Computed values

## Si(111):H with one H per top Si, etch step (*Si)Ge(OH)3 + HF(g) + H2O(g) → *SiH + GeF(OH)3(g) + H2O(g) (HF breaking the last Ge-Si back bond, with H2O as the proton's relay), surface unit cell of 1.15 nm²
transition-state theory on HSE06-D3(BJ)//r2SCAN+rVV10 results
remark: r2SCAN+rVV10 missed its lab check on barriers
log10 of the surface reaction rate constant in s⁻¹ at 25 °C, from the adsorbed state: -29.8
log10 of the surface reaction rate constant in s⁻¹ at 250 °C, from the adsorbed state: -12.1
log10 of the surface reaction rate constant in s⁻¹ at 600 °C, from the adsorbed state: -2.6

## W in #229, randomly distributed H interstitials, 6.0 for every 100 atomic sites of the perfect crystal
LDA on PBEsol geometries results
N(EF): 0.52 states/(eV atom)

## T-phase (P42/nmc) ZrO2 (001) film with 6 layers of metal ions and vacuum on both sides, indexed with a = 3.6 Å, b = 3.6 Å, c = 5.2 Å, clean slab biaxially strained by +1.5%
r2SCAN+rVV10 results
remark: not checked against measurements; it may have no barrier to the lower form; only metastable
cation layer 1–2 spacing (surface layer = 1, avg. of both sides): 2.723 Å
cation layer 2–3 spacing (surface layer = 1, avg. of both sides): 2.601 Å
cation layer 3–4 spacing (surface layer = 1, avg. of both sides): 2.606 Å

## vapor-phase conversion of AlH(CH3)2 and CH3 into Al(CH3)2 and CH4 by an abstraction mechanism
transition-state theory with Eckart tunneling on ωB97M-V//ωB97X-D3(BJ) results
decadic logarithm of the reaction rate constant in cm³ per molecule per second at 100 °C in the high-pressure limit: -14.7
decadic logarithm of the reaction rate constant in cm³ per molecule per second at 200 °C in the high-pressure limit: -14.4
decadic logarithm of the reaction rate constant in cm³ per molecule per second at 300 °C in the high-pressure limit: -14.2
decadic logarithm of the reaction rate constant in cm³ per molecule per second at 400 °C in the high-pressure limit: -14.0

## amorphous Ga-Zn oxide (Ga:Zn = 5:1), O atom (bonded to 3 Ga; 3.02 Å from the defect) at an O vacancy (charge 0; the missing O was bonded to 2 Ga and 2 Zn; nearest metals Zn at 1.6 Å, Ga at 1.6 Å, Zn at 2.2 Å, Ga at 2.3 Å and Ga at 3.2 Å)
HSE06 on r2SCAN geometries results
remark: such values missed their lab check; a learned potential made the glass
¹⁷O quadrupolar coupling constant C_Q: 6.18 MHz

## a-In2O3, In atom (bonded to 5 O at 2.06 to 2.34 Å), melt-quench model no. 4, without defects
LAK on r2SCAN geometries results
remark: such values missed their lab check, which had only other elements; a learned potential made the glass
nuclear quadrupole interaction constant C_Q(¹¹⁵In): -193 MHz

## a 4-atom Ru cluster on bare NiAl(110), lowest heaped or upright form
r2SCAN+rVV10 results
remark: its magnetic state differs between methods
minimum intra-cluster Ru-Ru bond length: 2.34 Å
shortest interatomic distance to Al in the surface: 2.39 Å
cluster charge by Bader (QTAIM) partitioning: -1.88 e
μ_spin(cluster), Hirshfeld: 5.2 μB
adhesion energy relative to the free cluster frozen in its supported geometry (positive = bound): 8.94 eV

## (775) Ag surface in #225, stepped surface with (111) terraces, unreconstructed
LDA on rescaled PBEsol geometries results
remark: not checked against measurements
specific surface energy: 1.25 J/m2
lab value: Ag (Fm-3m): mean surface energy = 1.12 J/m² (solid at melting point)

## Zn2SiO4 (amorphous), reaction Si-O + H2O → Si-OH + H-O of one molecule with one Si-O bond, for one 1.62 Å Si–O bond chosen for a low-energy transition state, attacked Si bonded to 4 O, leaving O bonded to 1 Si and 2 Zn at 95° and 142° to that bond
transition-state theory on r2SCAN+rVV10 results
remark: not checked against measurements; a learned potential made the glass; other bonds change too; may be several orders of magnitude too high; the search is unsure in glasses with a metal; rough, as the saddle's unstable mode wasn't resolved; the attacked bond doesn't fully break; includes a lasting rearrangement of the glass; no tunnelling or back reaction
base-10 logarithm of the per-bond reaction rate in s⁻¹ under equilibrium with the gas phase (p = 1 bar, T = 25 °C): 2.0

## gaseous AlF2I
PBE0-D3(BJ) results
Al–F distance, centre to ligand: 1.633 Å
Al–I distance, centre to ligand: 2.428 Å
net atomic charge of the central Al (IAO analysis): 1.37 e
Bader charge of the central Al atom: 2.45 e

## Si(001)–HfO2 interface, O atom (bonded to 3 Hf at 2.03 to 2.11 Å; 2.6 Å from the defect's centre; 5.2 Å into the amorphous HfO2 from the interface) at an O vacancy (charge 0; 4.2 Å into the amorphous HfO2 from the interface) in a stack
PBEsol ΔSCF on HSE06 geometries results
remark: atoms' shifts narrowly missed their lab check; one small model of the interface
O 1s chemical shift relative to the same atom in the absence of the defect: 0.01 eV
initial-state contribution to the O 1s core-level shift relative to the same atom without the defect: 0.10 eV
final-state relaxation contribution to the O 1s BE shift vs. the same atom with no defect: -0.09 eV

## Co(CH3N(CH3)CH2CHN(CH3)CH3)Cl2* → CoCl2* + CH3N(CH3)CH2CHN(CH3)CH3* on the Si-terminated CoSi2(111) surface
optB88-vdW//rev-vdW-DF2 results
remark: the same calculation in rev-vdW-DF2 missed its lab check; a bond is so stretched that an adsorbate may be little more than its pieces; the barrier may be far too high, as the path may not begin at the reactant's lowest pose; no saddle was found on the path
energy barrier of the proposed pathway from the adsorbed reactant: 0.64 eV

## P42/nmc tetragonal ZrO2, Al on 6.25% of cation sites, compensating O vacancies on 1.56% of O sites, -2% biaxial strain relative to the polar phase's (001) plane, lowest-energy orientation for this phase, one Zr30Al2O63 SQS cell
DFT (r2SCAN) results
remark: the same calculation in r2SCAN+rVV10 missed its lab check
mean static dielectric constant at fixed strain: 36.7
clamped out-of-plane static dielectric constant with the c axis lying in the film plane: 48.4
smallest principal component of the clamped static dielectric tensor: 19.1
second-largest principal static permittivity at constant strain: 42.3
largest principal static εr at constant strain: 48.7

## parallel InSe homobilayer undergoing a sliding-induced stacking transition from AbbA BccB to AbbA CaaC, sites labeled bottom to top, uppercase for anions and lowercase for cations
optB86b-vdW results
remark: not checked against measurements; sensitive to the choice of valence shells
interlayer binding energy: 18.80 meV Å⁻²
barrier height along the sliding path: 20.05 meV per unit cell
area-normalised energy barrier to interlayer sliding: 1.432 meV Å⁻²
maximum interlayer shear stress: 309 MPa

## gas-phase dissociation Ga(OEt)3 → Ga(OEt)2 + OEt
r2SCAN-D4//ωB97X-D3(BJ) results
remark: not checked against measurements; a structure keeps a stray imaginary mode
bond strength (BDE, 0 K): 3.45 eV

## gaseous BMe2(StBu)
PBE0-D3(BJ) results
B-C bond distance, center to ligand: 1.574 Å
B-S bond distance, center to ligand: 1.785 Å
central B atomic charge from intrinsic atomic orbitals: 0.16 e
QTAIM charge on the central B: 1.91 e

## 3-atom tungsten cluster on the α-cristobalite SiO2(101) surface functionalized with 4.9 Si-CH3 groups/nm², most stable flat-lying geometry
r2SCAN+rVV10 results
remark: the flat form isn't level
minimum intra-cluster W-W bond length: 2.25 Å
shortest interatomic distance to H in the surface: 2.14 Å
cluster charge by Bader (QTAIM) partitioning: 0.11 e
μ_spin(cluster), Hirshfeld: 0.1 μB
adhesion energy relative to the free cluster frozen in its supported geometry (positive = bound): 0.66 eV

## 4H-SiC, O_i-O_i pair, 4H polytype, charge -1, spin 1/2, about C1 symmetry, nucleus: O with 1 C at 1.42 Å and 2 Si at 1.63 to 2.10 Å, part of the defect, 3.0 Å from the atom with the most spin
DD-PBE0 on HSE06 geometries results
remark: this charge is never the stable one
Fermi contact hyperfine coupling a_iso of ¹⁷O: 1.42 MHz
oxygen-17 anisotropic hyperfine constant b, defined by A∥ = a + 2b: -0.43 MHz
¹⁷O quadrupole coupling constant: -7.72 MHz
local spin population from Voronoi analysis: 0.000 electrons

## gas-phase dissociative electron attachment e⁻ + FeCpH → FeH + Cp⁻
r2SCAN-D4//ωB97X-D3(BJ) results
remark: not checked against measurements
reaction threshold energy from thermochemistry at 0 K: 1.99 eV

## MoSi2(10-11) surface reaction (CH3)3CNH* → (CH3)3CN* + H* (hexagonal crystal structure, Si-terminated slab)
r2SCAN+rVV10//rev-vdW-DF2 results
remark: not checked against measurements
reaction energy with each species adsorbed separately: 0.04 eV

## B-Nb2O5 in C2/c, Cl on O's site, on the 8f site with 2 Nb neighbours at a mean 1.94 Å
DFT (r2SCAN) results
shortest Cl–Nb separation, defect charge 0: 2.36 Å
chlorine displacement from the lattice site in the 0 charge state: 0.51 Å

## an O vacancy near the interface of GeO2 on Ge(001), 0.8 Å into the Ge from interface 2, at a site bonded to 2 Ge
TASK results
remark: one site in one model; not converged with the cell's size; the same calculation in HSE06 missed its lab check
U_eff (q = -1): 0.07 eV

## amorphous SiO2 containing one OH for every six silicon atoms (simulated as Si36O75H6), reaction Si-O + HF → Si-F + H-O of one molecule with one Si-O bond, on average for 3 bonds taken as representative
rev-vdW-DF2 on r2SCAN+rVV10 geometries results
remark: barely checked against measurements; the glass is a bond-switching model; probably about 0.2 eV too low, to judge by coupled cluster on molecules; at some sites the attacked bond doesn't fully break
ΔE‡ (relative to the separated gas molecule and glass): 0.97 eV
transition-state energy above the molecule's lowest state beside the bond: 1.06 eV

## intrinsic stacking fault on (1 1 1) with displacement vector 1/6[1 1 -2] in fcc Cu
r2SCAN + Landauer transport results
remark: this method missed its lab check
specific resistance (resistance × area): 0.0536 fΩ m²
mean electron reflection probability: 5.65 %
Landauer conductance per unit cross-sectional area: 1.054 ×10¹⁵ S/m²

## peroxo species hosting self-trapped holes (charge state +2) in amorphous In-Ga-Zn-O (cation composition 4:1:1), within a few angstroms of a valence-band-edge oxygen atom, originally with indium neighbors at 2.05, 2.11 and 2.15 Å, Fermi energy at the conduction band edge, with respect to the perfect film
hybrid DFT (HSE06) results
remark: a learned potential made the glass; not checked against measurements, and a related check on crystals missed; one site in one model
charged-state formation energy (q = +2): 2.64 eV

## gas-phase dissociation GeCl3(StBu) → GeCl2(StBu) + Cl
PBE0-D3(BJ)//ωB97X-D3(BJ) results
remark: not checked against measurements
bond strength (BDE, 0 K): 3.70 eV

## gas-phase dissociative electron attachment e⁻ + ZrCl3(NHMe) → ZrCl2(NHMe)⁻ + Cl
ωB97M-V//ωB97X-D3(BJ) results
remark: not checked against measurements
reaction threshold energy from thermochemistry at 0 K: 4.11 eV

## pristine Ru(0001), reaction [C6H15O3Si]* + HfCp(NMe2)3 → NMe2* + [C6H15O3Si]Hf(C5H5)(NMe2)2* (HfCp(NMe2)3 = (cyclopentadienyl)tris(dimethylamido)hafnium) at a full inhibitor layer of trimethoxy(propyl)silane (bound by Si(nPr)(OMe)3 → SiC6H15O3* + ½ H2; 1.9 per nm²), 1.57 nm² surface unit cell
r2SCAN+rVV10 results
remark: an unconfirmed saddle
interatomic distance between the reacting hafnium and oxygen atoms at the transition state: 2.33 Å
interatomic distance between the reacting hafnium and nitrogen atoms at the transition state: 3.20 Å
interatomic distance between the reacting nitrogen and ruthenium atoms at the transition state: 2.18 Å

## bond-breaking step MoO2F* → MoO2* + F* on silicon-precovered molybdenum (110), 16.9 Si nm⁻², 1.12 nm² surface supercell
optB88-vdW//rev-vdW-DF2 results
remark: the same calculation in rev-vdW-DF2 missed its lab check on clean surfaces' barriers; the surface itself rearranges; the layer rearranges into a higher form than its reference, and a lower one may exist; an adsorbed state may be short-lived; the barrier may be too high, as the path starts above the reactants' lowest state
activation energy (Ea) relative to the adsorbed reactant state: 0.76 eV

## RuAl in Pm-3m, Mo on Al's site at the antiphase boundary on (112), with a shift of 1/2[11-1], after sliding sideways from the ideal structure
PBEsol on r2SCAN geometries results
remark: not checked against measurements; may be too low, as whole planes slid
segregation energy at the site closest to the fault plane (negative = bound): 0.020 eV

## selenium substituting for tin in a free-standing black-phosphorus-like puckered SnSe monolayer
rev-vdW-DF2 results
remark: the same atoms are lower as another defect; its spin or shape changed in this method; such values missed their lab check
E(2+/0) - E_VBM: -0.14 eV
E_CBM - E(2+/0): 1.15 eV
ε(+2/0) − E_vac: -4.67 eV

## gas-phase reaction Mg(tBu)2 → MgH(tBu) + Me2C=CH2
transition-state theory on CCSD(T)//PBE0-D3(BJ) results
remark: not checked against measurements
decadic logarithm of k∞ in s⁻¹ at a temperature of 200 °C: -1.7
decadic logarithm of k∞ in s⁻¹ at a temperature of 300 °C: 1.1
decadic logarithm of k∞ in s⁻¹ at a temperature of 400 °C: 3.1